Calculated properties

Within dielectric-dependent PBE0, the a-LaLuO<sub>3</sub>/4H-SiC interface (remark: a learned potential made the glass) is found to have a calculated insulator gap of 5.33 eV.
Within dielectric-dependent PBE0, the a-SiO<sub>0.8</sub>N<sub>0.8</sub>/4H-SiC interface (remark: a learned potential made the glass) is found to have a calculated insulator gap of 6.43 eV.